DFT results

Calculations on the gas-phase dissociative ionization e⁻ + ZrF4(NH3) → ZrF3(NH3) + F⁺ + 2 e⁻ with ωB97M-V//ωB97X-D3(BJ) (remark: not checked against measurements) yield a thermochemical threshold at 0 K of 24.21 eV.